With r²SCAN+SOC, we obtain for PtPd2Al (P4/mmm) (on the lattice of PtPd2In) a density of states within about 0.2 eV of the Fermi energy of 0.750 states/eV per atom and a Fermi-surface average of vF of 3.564 10⁵ m/s.
With HSE06+D3(BJ), we obtain for sulfuryl azide fluoride (Cc, no. 9) a calculated band gap Eg of 6.31 eV.